Calculated properties

aminated monoclinic HfO2(001) with 3.8 × 10¹⁴ cm⁻² bridging NH2 and 3.8 × 10¹⁴ cm⁻² bridging OH, reaction N-H* + HfCl4 → N-HfCl3* + HCl at a full inhibitor layer of aniline (bound by aniline + NH2* → C6H6N* + NH3; 3.8 per nm²), less one molecule per cell,, 1.06 nm² cell, gas at 10 Pa; transition-state theory on rev-vdW-DF2//r2SCAN+rVV10 (remark: not checked against measurements; the slab has a lower form; with estimated vibrations); log10 of the rate constant from the adsorbed state in s⁻¹ at 250 °C 0.1